DFT results

Q: What does DFT-r2SCAN give for the (1 0 0) facet of Si2N2O (disilicon dinitride oxide) (No. 36) (sinoite structure, axes c < b < a, 17.8 Å slab, relaxed in the 1×1 cell, a cut that shares one atomic plane's atoms between the two sides, with O outermost on both sides, for the N atom 1.67 Å below the outermost atom) (remark: may depend on the slab's thickness; the clean faces are a reconstruction, which may need heat to form; the slab may have begun to change phase, so it may depend on the thickness)?
A: The outward displacement from the bulk site is 0.26 Å, the lateral displacement from the bulk site is 0.55 Å, the Bader charge is -2.32 e and the shortest N-Si distance is 1.726 Å.

Task: estimate the DFT-r2SCAN result for the (01-12) surface of SiO2 (P3121) (α-quartz structure, 16.0 Å slab, relaxed in the 1×1 cell, cut between atomic planes 0.23 Å apart, with O outermost on one side and Si on the other, on the side cut with Si outermost, for the O atom 0.14 Å below the outermost atom) (remark: a lower magnetic state may have been missed; may depend on the slab's thickness; the slab may have begun to change phase, so it may depend on the thickness; the clean faces are a reconstruction, which may need heat to form; the indices depend on the axes' setting, which may be turned 180° about c from the usual one).
Answer: outward displacement from the bulk site -0.06 Å, lateral displacement from the bulk site 0.73 Å, Bader charge -1.60 e and shortest O-Si distance 1.687 Å